DFT results

Calculations on Cs2La2ZnCdTe6 in Amm2 with HSE (remark: doubtful: it includes the strain energy of another functional's geometry) yield a ΔH_mix relative to CsLaCdTe₃ (Cmcm) and CsLaZnTe₃ (Cmcm) of 0.304 meV per atom.